Calculated properties

CCSD(T)//ωB97X-D3(BJ) gives the F⁻ + ReO₂F₂⁺ ion-pair channel of gas-phase ReO₂F₃ under electron impact (remark: not checked against measurements; some of this molecule's thresholds have a large triples correction) a thermodynamic threshold (T = 0 K) of 10.04 eV. PBE0-D3(BJ)//ωB97X-D3(BJ) predicts that the NiPr₂⁻ + YCl₂ fragmentation channel in DEA to gaseous YCl₂(NiPr₂) (remark: not checked against measurements) has a thermodynamic threshold (T = 0 K) of 3.17 eV. r2SCAN-D4//ωB97X-D3(BJ) gives the gas-phase dissociative electron attachment e⁻ + La(OH)(OEt)2 → La(OH)(OEt)⁻ + OEt (remark: not checked against measurements; a structure keeps a stray imaginary mode) a thermodynamic threshold (T = 0 K) of 3.95 eV. PBE0-D3(BJ)//ωB97X-D3(BJ) gives the gas-phase dissociative ionization e⁻ + AlMe2(SMe) → AlMe2 + SMe⁺ (rearranged) + 2 e⁻ (remark: not checked against measurements) a thermodynamic threshold (T = 0 K) of 11.81 eV. CCSD(T)//ωB97X-D3(BJ) gives the gas-phase ion-pair formation e⁻ + SnCl2(PMe3) → SnCl(PMe3)⁺ + Cl⁻ + e⁻ (remark: not checked against measurements) a thermodynamic threshold (T = 0 K) of 6.42 eV. ωB97M-V//ωB97X-D3(BJ) gives gas-phase DEA of the acetamidinate compound Pt(OH)(Me-amd) to Pt(OH)⁻ plus the neutral N,N'-dimethylacetamidinate radical (Me-amd: N,N'-dimethylacetamidinato) (remark: not checked against measurements) a thermodynamic threshold (T = 0 K) of 2.08 eV. ωB97M-V//ωB97X-D3(BJ) predicts that the gas-phase ion-pair formation e⁻ + BBr3(NHMe2) → BBr3⁻ + HNMe2⁺ + e⁻ (remark: not checked against measurements) has a thermodynamic threshold (T = 0 K) of 8.88 eV. B2GP-PLYP-D3(BJ)//ωB97X-D3(BJ) predicts that the gas-phase dissociative electron attachment e⁻ + MgCp2(NH3) → MgCp2⁻ + NH3 (remark: not checked against measurements) has a thermodynamic threshold (T = 0 K) of 0.68 eV.